Relaxed structures from a DFT study of the reaction N-H* + Ni(acac)2 → N-Ni(acac)* + Hacac (first ligand exchange) on β-Si3N4(0001) with 6.0 NH2 and 6.0 NH per nm²

They can include metastable forms and reference structures, such as a clean host or a free molecule. Learned potentials proposed many of the starting structures, and made any amorphous part.

A slab (C10H59N69NiO4Si45), relaxed in r2SCAN+rVV10 with the first 60 atoms held:
188
Lattice="13.1581 0 0 -6.5791 11.3953 0 0 0 27.5" pbc="T T F"
H 10.907 0.976 6
H 6.859 1.361 6
H 1.971 1.461 6
H 4.328 4.775 6
H 0.28 5.159 6
H 8.55 5.26 6
H -2.251 8.573 6
H 6.859 8.958 6
H 1.971 9.058 6
H 4.546 1.866 6.36
H -0.657 2.727 6.36
H 9.269 3.005 6.359
H -2.033 5.664 6.36
H 5.922 6.525 6.36
H 2.689 6.803 6.359
H 4.546 9.463 6.36
H -0.657 10.323 6.36
H -3.89 10.602 6.359
N 8.772 0 7.197
Si 10.487 0.212 7.197
Si 7.731 1.379 7.197
Si 1.52 2.207 7.197
N -0.203 2.392 7.197
N 4.609 2.426 7.197
N 8.752 2.779 7.197
N 2.193 3.798 7.197
Si 3.908 4.011 7.197
Si 1.152 5.177 7.197
Si 8.099 6.006 7.197
N -1.97 6.225 7.197
N 6.376 6.191 7.197
N 2.173 6.577 7.197
N -4.386 7.597 7.197
Si -2.672 7.809 7.197
Si 7.731 8.975 7.197
Si 1.52 9.804 7.197
N -0.203 9.989 7.197
N 4.609 10.023 7.197
N -4.406 10.375 7.197
N 4.386 0 8.649
N 10.985 1.02 8.649
N 1.97 1.372 8.649
N 6.783 1.406 8.649
Si 5.059 1.591 8.649
Si -1.152 2.42 8.649
Si 9.251 3.586 8.649
N -2.193 3.799 8.649
N 4.406 4.818 8.649
N 0.203 5.205 8.649
N 8.549 5.171 8.649
Si -1.52 5.389 8.649
Si 5.427 6.218 8.649
Si 2.672 7.384 8.649
N 4.386 7.597 8.649
N -2.173 8.617 8.649
N 1.97 8.969 8.649
N 6.782 9.003 8.649
Si 5.059 9.188 8.649
Si -1.152 10.017 8.649
Si -3.908 11.183 8.649
N 8.771 0 10.126
Si 10.492 0.2 10.098
Si 7.737 1.39 10.103
Si 1.507 2.207 10.102
N -0.218 2.393 10.094
N 4.616 2.412 10.095
N 8.759 2.793 10.094
N 2.193 3.798 10.133
Si 3.914 3.998 10.102
Si 1.159 5.188 10.102
Si 8.085 6.007 10.101
N -1.962 6.212 10.095
N 6.36 6.19 10.095
N 2.181 6.59 10.094
N -4.386 7.597 10.132
Si -2.665 7.798 10.102
Si 7.738 8.988 10.102
Si 1.505 9.806 10.099
N -0.221 9.989 10.096
N 4.618 10.01 10.094
N -4.397 10.389 10.096
N 10.99 1.005 11.547
N 1.951 8.974 11.549
N 1.953 1.376 11.558
N 6.794 1.42 11.557
Si 5.076 1.587 11.557
Si -1.163 2.408 11.555
Si 9.246 3.6 11.556
N -2.193 3.799 11.65
N 4.408 4.802 11.557
N 0.214 5.216 11.557
N 8.533 5.176 11.556
Si -1.505 5.385 11.556
Si 5.413 6.208 11.555
Si 2.665 7.402 11.556
N 4.385 7.598 11.65
N -2.169 8.6 11.559
N 6.796 9.017 11.557
Si 5.075 9.186 11.556
Si -1.16 10.004 11.561
Si -3.911 11.198 11.558
N 4.387 -0.001 11.655
N -0.158 2.415 12.937
N 4.557 2.455 12.936
N 8.753 2.728 12.938
N -2.017 6.25 12.94
N 6.419 6.218 12.937
N 2.171 6.52 12.935
N -0.154 10.006 12.945
N 4.569 10.055 12.937
N -4.406 10.322 12.941
Si 10.477 0.231 13.009
Si 7.723 1.365 13.023
Si 1.535 2.207 13.021
Si 3.894 4.027 13.019
Si 1.142 5.16 13.02
Si 8.114 6.008 13.016
Si -2.682 7.823 13.02
Si 7.721 8.96 13.023
Si 1.544 9.807 13.015
N 8.773 0.002 13.168
N 2.189 3.797 13.19
N -4.387 7.597 13.188
H 4.153 1.823 13.625
H 9.512 2.674 13.618
H -0.51 3.071 13.633
H -2.43 5.617 13.623
H 2.923 6.487 13.622
H 6.081 6.901 13.615
H 4.129 9.423 13.609
H -3.649 10.276 13.623
H -0.486 10.687 13.628
N 10.897 1.138 14.414
N 6.725 1.307 14.43
N 2.091 1.371 14.435
N 4.333 4.929 14.429
N 0.144 5.1 14.437
N 8.663 5.17 14.431
N -2.242 8.718 14.436
N 6.721 8.884 14.427
N 2.143 8.977 14.397
H 6.075 2.072 14.543
H 8.327 4.222 14.547
H 1.769 0.42 14.554
H 11.875 1.302 14.604
H 5.314 5.136 14.557
H -0.508 5.862 14.565
H 1.818 8.04 14.577
H -1.259 8.9 14.59
H 6.007 9.581 14.574
H 10.411 0.817 15.242
H 2.225 9.523 15.244
H 7.221 1.123 15.295
H 1.993 1.904 15.289
H 3.917 4.585 15.284
H 0.662 4.914 15.286
H 8.543 5.702 15.282
H -2.691 8.385 15.278
H 7.166 8.593 15.285
H 4.933 0.035 15.935
H 10.248 3.885 16.134
H 2.067 6.819 16.746
H 6.92 10.763 16.662
C -1.567 11.122 16.982
C 10.227 3.667 17.207
H -2.345 10.391 17.191
C -0.197 10.564 17.215
O 7.318 0.037 17.251
O 9.282 1.524 17.292
H -0.859 8.533 17.295
C -0.002 9.188 17.344
C 10.366 2.19 17.397
Ni 2.529 11.102 17.431
H 0.485 6.615 17.54
C 1.263 8.627 17.507
C 11.827 0.246 17.625
H 4.871 0.616 17.598
C 11.626 1.625 17.603
H 9.268 4.006 17.598
C 1.438 7.139 17.581
O 2.352 9.289 17.578
O 4.322 10.767 17.558
H -0.675 2.279 17.664
H -2.114 4.211 17.681
C 6.639 11.082 17.671
H 0.783 0.425 18.013
H 6.665 10.203 18.315
H 1.966 6.877 18.499

A slab (C10H59N69NiO4Si45), relaxed in r2SCAN+rVV10 with the first 60 atoms held:
188
Lattice="13.1581 0 0 -6.5791 11.3953 0 0 0 27.5" pbc="T T F"
H 10.907 0.976 6
H 6.859 1.361 6
H 1.971 1.461 6
H 4.328 4.775 6
H 0.28 5.159 6
H 8.55 5.26 6
H -2.251 8.573 6
H 6.859 8.958 6
H 1.971 9.058 6
H 4.546 1.866 6.36
H -0.657 2.727 6.36
H 9.269 3.005 6.359
H -2.033 5.664 6.36
H 5.922 6.525 6.36
H 2.689 6.803 6.359
H 4.546 9.463 6.36
H -0.657 10.323 6.36
H -3.89 10.602 6.359
N 8.772 0 7.197
Si 10.487 0.212 7.197
Si 7.731 1.379 7.197
Si 1.52 2.207 7.197
N -0.203 2.392 7.197
N 4.609 2.426 7.197
N 8.752 2.779 7.197
N 2.193 3.798 7.197
Si 3.908 4.011 7.197
Si 1.152 5.177 7.197
Si 8.099 6.006 7.197
N -1.97 6.225 7.197
N 6.376 6.191 7.197
N 2.173 6.577 7.197
N -4.386 7.597 7.197
Si -2.672 7.809 7.197
Si 7.731 8.975 7.197
Si 1.52 9.804 7.197
N -0.203 9.989 7.197
N 4.609 10.023 7.197
N -4.406 10.375 7.197
N 4.386 0 8.649
N 10.985 1.02 8.649
N 1.97 1.372 8.649
N 6.783 1.406 8.649
Si 5.059 1.591 8.649
Si -1.152 2.42 8.649
Si 9.251 3.586 8.649
N -2.193 3.799 8.649
N 4.406 4.818 8.649
N 0.203 5.205 8.649
N 8.549 5.171 8.649
Si -1.52 5.389 8.649
Si 5.427 6.218 8.649
Si 2.672 7.384 8.649
N 4.386 7.597 8.649
N -2.173 8.617 8.649
N 1.97 8.969 8.649
N 6.782 9.003 8.649
Si 5.059 9.188 8.649
Si -1.152 10.017 8.649
Si -3.908 11.183 8.649
N 8.771 0 10.126
Si 10.492 0.2 10.098
Si 7.738 1.39 10.103
Si 1.507 2.208 10.102
N -0.218 2.393 10.094
N 4.616 2.412 10.095
N 8.759 2.793 10.095
N 2.193 3.798 10.133
Si 3.914 3.998 10.102
Si 1.159 5.189 10.102
Si 8.085 6.007 10.101
N -1.961 6.212 10.096
N 6.36 6.19 10.095
N 2.18 6.59 10.095
N -4.386 7.597 10.132
Si -2.665 7.798 10.102
Si 7.738 8.988 10.102
Si 1.505 9.805 10.1
N -0.22 9.988 10.096
N 4.618 10.01 10.093
N -4.398 10.389 10.095
N 10.99 1.005 11.546
N 1.954 1.376 11.557
N 6.794 1.42 11.556
Si 5.076 1.586 11.557
Si -1.163 2.408 11.554
Si 9.247 3.601 11.556
N 4.409 4.802 11.557
N 0.215 5.216 11.558
N 8.533 5.176 11.556
Si -1.504 5.386 11.557
Si 5.413 6.208 11.555
Si 2.665 7.402 11.557
N 4.384 7.598 11.65
N -2.17 8.6 11.558
N 1.951 8.974 11.551
N 6.795 9.017 11.557
Si 5.075 9.186 11.556
Si -1.16 10.003 11.561
Si -3.911 11.198 11.557
N -2.193 3.799 11.65
N -2.192 11.393 11.655
N -0.157 2.415 12.936
N 4.556 2.453 12.935
N 8.753 2.728 12.938
N 6.419 6.22 12.937
N -2.016 6.252 12.941
N 2.17 6.521 12.937
N -0.154 10.005 12.946
N 4.569 10.055 12.937
N -4.407 10.323 12.941
Si 10.477 0.231 13.008
Si 7.723 1.365 13.023
Si 1.536 2.208 13.019
Si 3.895 4.026 13.019
Si 1.142 5.16 13.02
Si 8.114 6.009 13.015
Si -2.683 7.824 13.02
Si 7.719 8.961 13.023
Si 1.544 9.807 13.018
N 8.773 0.003 13.168
N 2.19 3.797 13.19
N 8.77 7.598 13.188
H 4.153 1.82 13.624
H 9.512 2.674 13.617
H -0.51 3.07 13.632
H -2.426 5.619 13.625
H 2.92 6.49 13.626
H 6.081 6.903 13.614
H 4.132 9.424 13.609
H -3.65 10.278 13.621
H -0.489 10.683 13.629
N 10.9 1.14 14.411
N 6.725 1.309 14.429
N 2.092 1.371 14.433
N 4.341 4.922 14.431
N 0.143 5.096 14.437
N 8.662 5.171 14.431
N -2.248 8.724 14.434
N 6.721 8.886 14.429
N 2.141 8.982 14.403
H 6.073 2.073 14.541
H 8.327 4.223 14.546
H 5.323 5.13 14.547
H 1.768 0.421 14.551
H 11.878 1.303 14.599
H -0.504 5.86 14.574
H 1.814 8.046 14.592
H -1.266 8.9 14.598
H 6.011 9.586 14.58
H 10.412 0.826 15.24
H 2.229 9.533 15.246
H 7.222 1.128 15.294
H 1.993 1.903 15.287
H 3.942 4.559 15.287
H 0.657 4.891 15.283
H 8.542 5.703 15.282
H -2.715 8.41 15.273
H 7.164 8.589 15.285
H 5.007 0.016 15.956
H 10.275 3.925 16.107
H -6.173 10.76 16.687
H 2.157 6.82 16.812
C -1.485 11.1 17.002
O 7.399 0.045 17.239
C 10.272 3.712 17.182
H -2.252 10.356 17.212
C -0.107 10.561 17.231
O 9.348 1.56 17.286
C 10.426 2.236 17.376
H -0.747 8.526 17.368
C 0.105 9.191 17.39
Ni 2.615 11.136 17.428
C 11.908 0.31 17.614
H 4.94 0.589 17.621
C 11.693 1.685 17.573
H -0.613 2.349 17.622
H 9.316 4.045 17.586
H -2.067 4.264 17.641
C 1.378 8.648 17.554
O 2.46 9.323 17.593
O 4.41 10.821 17.564
H 0.624 6.631 17.697
C 1.571 7.165 17.669
C -6.434 11.157 17.673
H 0.87 0.527 17.944
H 6.77 10.331 18.382
H 2.151 6.941 18.565

A slab (C10H59N69NiO4Si45), relaxed in r2SCAN+rVV10 with the first 60 atoms held:
188
Lattice="13.1581 0 0 -6.5791 11.3953 0 0 0 27.5" pbc="T T F"
H 10.907 0.976 6
H 6.859 1.361 6
H 1.971 1.461 6
H 4.328 4.775 6
H 0.28 5.159 6
H 8.55 5.26 6
H -2.251 8.573 6
H 6.859 8.958 6
H 1.971 9.058 6
H 4.546 1.866 6.36
H -0.657 2.727 6.36
H 9.269 3.005 6.359
H -2.033 5.664 6.36
H 5.922 6.525 6.36
H 2.689 6.803 6.359
H 4.546 9.463 6.36
H -0.657 10.323 6.36
H -3.89 10.602 6.359
N 8.772 0 7.197
Si 10.487 0.212 7.197
Si 7.731 1.379 7.197
Si 1.52 2.207 7.197
N -0.203 2.392 7.197
N 4.609 2.426 7.197
N 8.752 2.779 7.197
N 2.193 3.798 7.197
Si 3.908 4.011 7.197
Si 1.152 5.177 7.197
Si 8.099 6.006 7.197
N -1.97 6.225 7.197
N 6.376 6.191 7.197
N 2.173 6.577 7.197
N -4.386 7.597 7.197
Si -2.672 7.809 7.197
Si 7.731 8.975 7.197
Si 1.52 9.804 7.197
N -0.203 9.989 7.197
N 4.609 10.023 7.197
N -4.406 10.375 7.197
N 4.386 0 8.649
N 10.985 1.02 8.649
N 1.97 1.372 8.649
N 6.783 1.406 8.649
Si 5.059 1.591 8.649
Si -1.152 2.42 8.649
Si 9.251 3.586 8.649
N -2.193 3.799 8.649
N 4.406 4.818 8.649
N 0.203 5.205 8.649
N 8.549 5.171 8.649
Si -1.52 5.389 8.649
Si 5.427 6.218 8.649
Si 2.672 7.384 8.649
N 4.386 7.597 8.649
N -2.173 8.617 8.649
N 1.97 8.969 8.649
N 6.782 9.003 8.649
Si 5.059 9.188 8.649
Si -1.152 10.017 8.649
Si -3.908 11.183 8.649
N 8.772 -0.001 10.126
Si 10.493 0.199 10.1
Si 7.739 1.389 10.098
Si 1.506 2.208 10.102
N -0.218 2.391 10.095
N 4.615 2.413 10.094
N 8.76 2.792 10.093
N 2.193 3.798 10.133
Si 3.914 3.999 10.102
Si 1.159 5.189 10.102
Si 8.085 6.006 10.103
N -1.961 6.211 10.095
N 6.36 6.191 10.096
N 2.182 6.59 10.095
N -4.386 7.597 10.132
Si -2.665 7.797 10.101
Si 7.737 8.987 10.102
Si 1.506 9.804 10.103
N -0.22 9.987 10.094
N 4.618 10.009 10.096
N -4.399 10.389 10.096
N 6.793 1.418 11.546
N 4.385 0.001 11.65
N 10.99 1.001 11.551
N 1.955 1.377 11.558
Si 5.075 1.588 11.555
Si -1.164 2.404 11.557
Si 9.245 3.6 11.556
N 10.965 3.796 11.65
N 4.411 4.803 11.557
N 0.216 5.215 11.557
N 8.531 5.175 11.557
Si -1.504 5.382 11.555
Si 5.416 6.208 11.557
Si 2.666 7.401 11.557
N -2.17 8.6 11.556
N 1.951 8.972 11.556
N 6.795 9.016 11.558
Si 5.074 9.187 11.561
Si -1.163 10.006 11.556
Si -3.911 11.198 11.557
N 4.386 7.599 11.655
N -0.153 2.415 12.937
N 4.567 2.456 12.937
N 8.746 2.727 12.937
N -2.015 6.248 12.937
N 6.423 6.217 12.94
N 2.174 6.518 12.935
N -0.161 10.015 12.937
N 4.569 10.056 12.945
N -4.405 10.322 12.941
Si 10.471 0.231 13.017
Si 7.72 1.36 13.008
Si 1.54 2.208 13.021
Si 3.899 4.026 13.02
Si 1.144 5.158 13.019
Si 8.117 6.004 13.023
Si -2.681 7.821 13.015
Si 7.725 8.958 13.019
Si 1.534 9.804 13.023
N 2.196 3.797 13.19
N -4.385 7.595 13.188
N 2.19 11.394 13.168
H 4.175 1.823 13.632
H 9.511 2.663 13.609
H -0.503 3.078 13.627
H -2.435 5.614 13.616
H 2.923 6.486 13.625
H 6.084 6.895 13.622
H 4.14 9.427 13.624
H -3.651 10.282 13.625
H -0.494 10.7 13.616
N 10.887 1.161 14.405
N 6.721 1.271 14.41
N 2.097 1.378 14.439
N 4.344 4.929 14.432
N 0.145 5.093 14.431
N 8.682 5.176 14.428
N -2.228 8.713 14.431
N 6.727 8.886 14.434
N 2.081 8.967 14.428
H 1.745 8.02 14.538
H -1.239 8.897 14.544
H 1.757 0.436 14.577
H 11.86 1.343 14.595
H 6.087 2.034 14.597
H 8.433 4.209 14.573
H 5.328 5.127 14.552
H -0.524 5.838 14.557
H 6.072 9.641 14.584
H 7.235 1.006 15.24
H 10.365 0.955 15.246
H 2.009 1.927 15.284
H 3.93 4.582 15.287
H 0.65 4.904 15.286
H 8.704 5.705 15.287
H -2.625 8.338 15.282
H 7.242 8.672 15.277
H 1.991 9.486 15.295
H 4.101 8.104 15.926
H -1.964 10.691 16.126
H 6.87 4.401 16.62
H -0.447 2.301 16.913
C 4.303 8.324 16.98
H 5.323 8.025 17.21
C 4.08 9.785 17.219
O 2.855 10.148 17.231
C -1.761 10.788 17.198
O 0.565 11.073 17.283
C 6.017 0.269 17.379
Ni 8.796 0.457 17.423
H 6.163 10.252 17.362
C 5.16 10.654 17.384
O 8.163 2.17 17.547
C 11.57 0.632 17.558
H 0.54 0.999 17.631
O 10.444 1.23 17.596
C 5.855 1.642 17.568
H 4.852 2.043 17.613
C 6.937 2.521 17.595
C 6.71 4.003 17.627
H 3.596 7.743 17.574
H -1.56 9.792 17.592
C -0.402 1.541 17.696
H -2.645 11.211 17.674
H 5.698 4.253 17.941
H 7.437 4.476 18.287
H -0.456 2.064 18.653

A slab (C10H59N69NiO4Si45), relaxed in r2SCAN+rVV10 with the first 60 atoms held:
188
Lattice="13.1581 0 0 -6.5791 11.3953 0 0 0 27.5" pbc="T T F"
H 10.907 0.976 6
H 6.859 1.361 6
H 1.971 1.461 6
H 4.328 4.775 6
H 0.28 5.159 6
H 8.55 5.26 6
H -2.251 8.573 6
H 6.859 8.958 6
H 1.971 9.058 6
H 4.546 1.866 6.36
H -0.657 2.727 6.36
H 9.268 3.005 6.359
H -2.033 5.664 6.36
H 5.922 6.525 6.36
H 2.69 6.803 6.359
H 4.546 9.463 6.36
H -0.657 10.323 6.36
H -3.89 10.602 6.359
N 8.772 0 7.197
Si 10.487 0.212 7.197
Si 7.731 1.378 7.197
Si 1.52 2.207 7.197
N -0.203 2.392 7.197
N 4.609 2.426 7.197
N 8.752 2.779 7.197
N 2.193 3.798 7.197
Si 3.908 4.011 7.197
Si 1.152 5.177 7.197
Si 8.099 6.006 7.197
N -1.97 6.225 7.197
N 6.376 6.19 7.197
N 2.173 6.577 7.197
N -4.386 7.597 7.197
Si -2.672 7.809 7.197
Si 7.731 8.975 7.197
Si 1.52 9.804 7.197
N -0.203 9.989 7.197
N 4.609 10.023 7.197
N -4.406 10.375 7.197
N 4.386 0 8.649
N 10.985 1.02 8.649
N 1.97 1.372 8.649
N 6.782 1.406 8.649
Si 5.059 1.591 8.649
Si -1.152 2.42 8.649
Si 9.251 3.586 8.649
N -2.193 3.798 8.649
N 4.406 4.818 8.649
N 0.203 5.205 8.649
N 8.549 5.171 8.649
Si -1.52 5.39 8.649
Si 5.427 6.218 8.649
Si 2.672 7.384 8.649
N 4.386 7.597 8.649
N -2.173 8.617 8.649
N 1.97 8.969 8.649
N 6.782 9.003 8.649
Si 5.059 9.188 8.649
Si -1.152 10.017 8.649
Si -3.908 11.183 8.649
N 8.773 0.001 10.127
Si 10.493 0.201 10.103
Si 7.739 1.391 10.1
Si 1.505 2.208 10.102
N -0.219 2.393 10.095
N 4.616 2.413 10.095
N 8.761 2.793 10.096
N 2.192 3.799 10.133
Si 3.914 3.999 10.103
Si 1.158 5.188 10.102
Si 8.085 6.006 10.103
N -1.963 6.211 10.096
N 6.36 6.189 10.096
N 2.181 6.588 10.094
N -4.386 7.597 10.132
Si -2.665 7.797 10.103
Si 7.738 8.987 10.102
Si 1.506 9.806 10.099
N -0.219 9.988 10.094
N 4.618 10.01 10.095
N -4.399 10.39 10.095
N 1.954 8.972 11.547
N 10.991 1.003 11.557
N 1.954 1.378 11.557
N 6.796 1.42 11.551
Si 5.078 1.588 11.557
Si -1.164 2.408 11.557
Si 9.244 3.599 11.561
N 4.41 4.803 11.557
N 0.214 5.218 11.558
N 8.532 5.176 11.559
Si -1.506 5.385 11.558
Si 5.415 6.207 11.556
Si 2.667 7.401 11.555
N 4.386 7.596 11.65
N -2.169 8.599 11.558
N 6.795 9.014 11.556
Si 5.074 9.184 11.556
Si -1.162 10.004 11.557
Si -3.91 11.2 11.556
N 4.388 0 11.65
N 10.963 3.798 11.655
N -0.153 2.424 12.936
N 4.561 2.457 12.936
N 8.743 2.727 12.945
N 6.421 6.218 12.94
N -2.016 6.253 12.941
N 2.17 6.527 12.937
N -0.157 10.008 12.938
N 4.564 10.047 12.938
N -4.404 10.324 12.938
Si 10.478 0.226 13.023
Si 7.721 1.356 13.017
Si 1.54 2.212 13.019
Si 3.897 4.028 13.02
Si 1.143 5.164 13.02
Si 8.116 6.008 13.021
Si -2.68 7.826 13.023
Si 7.725 8.961 13.016
Si 1.54 9.804 13.009
N 2.193 3.803 13.19
N -4.386 7.598 13.188
N 2.194 11.393 13.168
H 4.156 1.823 13.623
H 9.498 2.676 13.628
H -0.499 3.091 13.624
H -2.43 5.62 13.624
H 2.913 6.505 13.633
H 6.078 6.89 13.625
H 4.139 9.417 13.618
H -3.644 10.276 13.615
H -0.484 10.703 13.609
N 10.93 1.118 14.428
N 6.705 1.254 14.401
N 2.099 1.38 14.431
N 4.343 4.924 14.437
N 0.143 5.101 14.435
N 8.672 5.179 14.436
N -2.247 8.73 14.428
N 6.724 8.905 14.431
N 2.115 8.985 14.414
H 11.918 1.301 14.535
H 6.074 9.671 14.549
H 1.788 0.427 14.554
H 6.051 2.001 14.579
H 8.338 4.237 14.59
H 5.329 5.104 14.569
H -0.516 5.858 14.558
H 1.768 8.056 14.603
H -1.286 8.997 14.577
H 7.134 0.908 15.248
H 2.085 9.566 15.242
H 10.53 0.775 15.295
H 1.998 1.911 15.286
H 3.915 4.575 15.284
H 0.655 4.918 15.287
H 8.61 5.734 15.279
H -2.725 8.493 15.284
H 7.246 8.74 15.282
H 10.739 3.29 15.931
H 4.829 8.155 16.119
H -0.786 7.659 16.697
H 4.906 2.39 16.798
C 10.47 3.338 16.991
C 9.295 2.44 17.226
H 10.248 4.373 17.247
C 4.632 8.23 17.194
O 9.566 1.192 17.251
H 7.885 4.043 17.331
O 3.27 10.135 17.299
C 8.012 2.97 17.367
C 3.29 8.862 17.39
Ni 1.795 11.211 17.435
C 6.886 2.165 17.527
O 6.901 0.891 17.582
C 5.518 2.773 17.619
H 11.326 2.981 17.563
H 5.551 3.86 17.573
H 2.288 6.992 17.642
H 4.67 7.228 17.618
C 2.163 8.064 17.589
C 0.874 8.595 17.627
H 5.409 8.857 17.632
O 0.595 9.838 17.573
C -0.317 7.685 17.686
H -0.041 6.671 17.966
H -1.052 8.082 18.387
H 5.04 2.458 18.549

A slab (C5H51N69NiO2Si45), relaxed in r2SCAN+rVV10 with the first 60 atoms held:
173
Lattice="13.1581 0 0 -6.5791 11.3953 0 0 0 27.5" pbc="T T F"
H 10.907 0.976 6
H 6.859 1.361 6
H 1.971 1.461 6
H 4.328 4.775 6
H 0.28 5.159 6
H 8.55 5.26 6
H -2.251 8.573 6
H 6.859 8.958 6
H 1.971 9.058 6
H 4.546 1.866 6.36
H -0.657 2.727 6.36
H 9.269 3.005 6.359
H -2.033 5.664 6.36
H 5.922 6.525 6.36
H 2.689 6.803 6.359
H 4.546 9.463 6.36
H -0.657 10.323 6.36
H -3.89 10.602 6.359
N 8.772 0 7.197
Si 10.487 0.212 7.197
Si 7.731 1.379 7.197
Si 1.52 2.207 7.197
N -0.203 2.392 7.197
N 4.609 2.426 7.197
N 8.752 2.779 7.197
N 2.193 3.798 7.197
Si 3.908 4.011 7.197
Si 1.152 5.177 7.197
Si 8.099 6.006 7.197
N -1.97 6.225 7.197
N 6.376 6.191 7.197
N 2.173 6.577 7.197
N -4.386 7.597 7.197
Si -2.672 7.809 7.197
Si 7.731 8.975 7.197
Si 1.52 9.804 7.197
N -0.203 9.989 7.197
N 4.609 10.023 7.197
N -4.406 10.375 7.197
N 4.386 0 8.649
N 10.985 1.02 8.649
N 1.97 1.372 8.649
N 6.783 1.406 8.649
Si 5.059 1.591 8.649
Si -1.152 2.42 8.649
Si 9.251 3.586 8.649
N -2.193 3.799 8.649
N 4.406 4.818 8.649
N 0.203 5.205 8.649
N 8.549 5.171 8.649
Si -1.52 5.389 8.649
Si 5.427 6.218 8.649
Si 2.672 7.384 8.649
N 4.386 7.597 8.649
N -2.173 8.617 8.649
N 1.97 8.969 8.649
N 6.782 9.003 8.649
Si 5.059 9.188 8.649
Si -1.152 10.017 8.649
Si -3.908 11.183 8.649
Si 10.497 0.2 10.107
Si 7.736 1.396 10.109
Si 1.505 2.208 10.1
N -0.221 2.386 10.092
N 4.628 2.416 10.094
N 8.757 2.795 10.097
N 2.194 3.798 10.131
Si 3.915 4 10.103
Si 1.159 5.189 10.103
Si 8.085 6.004 10.104
N -1.964 6.211 10.093
N 6.361 6.191 10.094
N 2.181 6.591 10.096
N -4.386 7.595 10.133
Si -2.666 7.797 10.102
Si 7.738 8.987 10.103
Si 1.505 9.81 10.095
N -0.219 9.993 10.091
N 4.62 10.012 10.092
N -4.398 10.389 10.095
N 8.772 0.006 10.162
N 1.966 8.986 11.532
N 10.984 1.001 11.565
N 1.956 1.379 11.552
N 6.803 1.412 11.575
Si 5.073 1.586 11.556
Si -1.165 2.413 11.552
Si 9.247 3.6 11.56
N -2.195 3.801 11.645
N 4.41 4.81 11.552
N 0.216 5.222 11.554
N 8.527 5.17 11.561
Si -1.503 5.388 11.555
Si 5.417 6.212 11.556
Si 2.669 7.406 11.554
N 4.387 7.6 11.644
N -2.167 8.599 11.555
N 6.796 9.019 11.557
Si 5.076 9.185 11.554
Si -1.164 10.004 11.552
Si -3.912 11.199 11.556
N -2.191 11.394 11.649
N -0.136 2.459 12.908
N 4.518 2.459 12.913
N 8.776 2.701 12.941
N 6.423 6.223 12.937
N -2.017 6.252 12.936
N 2.143 6.56 12.937
N -0.145 10.015 12.923
N 4.555 10.044 12.93
N -4.404 10.323 12.938
Si 1.549 2.232 13.007
Si 3.891 4.048 13.018
Si 1.139 5.184 13.025
Si 8.116 6.009 13.023
Si -2.68 7.825 13.021
Si 7.721 8.961 13.023
Si 1.535 9.742 13.021
Si 10.526 0.233 13.053
Si 7.7 1.38 13.063
N 2.191 3.824 13.185
N -4.385 7.599 13.188
N 2.204 11.386 13.387
H 4.084 1.828 13.587
H 9.538 2.663 13.618
H -0.483 3.128 13.594
H -2.421 5.619 13.625
H 6.077 6.894 13.622
H 4.117 9.418 13.612
H -3.647 10.28 13.621
H -0.481 10.673 13.627
H 2.822 6.634 13.691
N 11.074 1.161 14.38
N 2.093 1.392 14.416
N 6.614 1.357 14.389
H 12.059 1.366 14.426
H 5.894 2.066 14.357
N 4.355 4.921 14.431
N 0.139 5.105 14.435
N 8.673 5.168 14.429
N -2.235 8.728 14.426
N 6.719 8.89 14.427
N 2.2 9.094 14.432
H 1.784 0.438 14.542
H 8.362 4.215 14.559
H 5.334 5.119 14.571
H -0.506 5.868 14.581
H -1.257 8.927 14.578
H 6.03 9.614 14.565
H 1.784 8.328 14.945
H 10.635 1.036 15.277
H 7.063 1.309 15.291
H 2.033 1.92 15.275
H 3.907 4.618 15.284
H 0.649 4.892 15.282
H 8.607 5.699 15.286
H -2.689 8.432 15.278
H 7.201 8.664 15.285
Ni 2.192 10.701 15.322
O 8.848 0.995 16.119
O 2.101 9.793 16.911
H 9.767 3.169 17.173
C 8.868 1.248 17.372
H 8.024 3.2 17.379
C 8.94 2.706 17.717
C 2.136 10.301 18.077
C 8.814 0.273 18.364
H 9.06 2.874 18.785
H 2.888 8.596 19.103
H 1.137 8.725 19.103
C 2.06 9.302 19.195
H 8.838 0.583 19.399
H 2.094 9.776 20.174
